DFT results

We ran r2SCAN molecular dynamics on the recoil ejection of Hf from the surface of hydroxylated monoclinic HfO2(-111), with 2.3 terminal OH and 2.3 bridging OH per nm², then modified (OH replaced by Cl: 3.1 per nm²) (kick along the outward normal to the Hf atom, which has 5 Hf-O and 2 Hf-Cl bonds to the surface and lies 1.83 Å below the highest atom, 1.31 nm² cell at 0 K, one trajectory after a recoil of 20.13 eV) and found that its ΔPE at 167.8 fs is 12.59 eV, its ΔPE at 215.8 fs is 14.37 eV, its ΔPE at 253.3 fs is 13.28 eV and its ΔPE at 292.3 fs is 13.71 eV.